CoMnV4O12 (C2) was studied in derived from displacements and Berry phases for the dielectric response (r2SCAN+U), where its lowest polar transverse optical phonon frequency ω_TO equals 83 cm^-1.

Sr2LuRuO6 (P21/c) was studied in derived from displacements and Berry phases for the dielectric response (r2SCAN), where its lowest polar transverse optical phonon frequency ω_TO equals 89 cm^-1.

Within derived from displacements and Berry phases for the dielectric response (r2SCAN), double perovskite NiMnSc2O6 is found to have a lowest polar transverse optical phonon frequency ω_TO of 151 cm^-1.

Within derived from displacements and Berry phases for the dielectric response (r2SCAN+U), ZnCo3Fe8O16 (P-4m2) is found to have a lowest polar transverse optical phonon frequency ω_TO of 319 cm^-1.